Computed values

Formula; Space group; Functional; Remark; Net magnetic moment [μB per atom]
W3Cr2N5; P-6m2; rSCAN; doubtful; 0.33
ZrNiCsF7; Cmcm; r2SCAN; -; 0.20